Calculations on PbO (Pnma, No. 62) with DFT (r2SCAN) yield a calculated E_gap of 2.21 eV. As measured, PbO (phase not stated) has a band gap of 2.76 eV.
Calculations on Te6S3O20 (Pm, No. 6) with hybrid DFT (HSE06) yield a calculated E_gap of 4.44 eV.